DFT results

PET-OMat-S (machine-learned potential) predicts that PdNb2Te5Se (Cm) (remark: doubtful: it includes the strain energy of another functional's geometry) has an energy of mixing from PdNb2Se6 and PdNb2Te6 in the C2/m structure of 6.678 meV/atom.